Simulation summary

| formula | space group | case | functional | density of states within about 0.2 eV of the Fermi level [states/eV per atom] |
|---|---|---|---|---|
| NiIr<sub>2</sub>La<sub>2</sub> | Immm | (100) surface plane, 4.3 Å thick layer | r2SCAN+rVV10 | 0.879 |